Calculated properties

When the second transition state in the aqueous cleavage of the Sc-O bond of Sc(OH)F(H2O)-OSc(OH)2(H2O) (a cluster model of Sc2O3) by HF2⁻ (3 further explicit waters, etchant at 1 mol/L, a path on which the metal first binds the new group; at this point: Sc-F forms) is calculated with ωB97M-V/SMD//B3LYP-D4, the Wiberg bond index of the forming Sc–F bond is 0.10.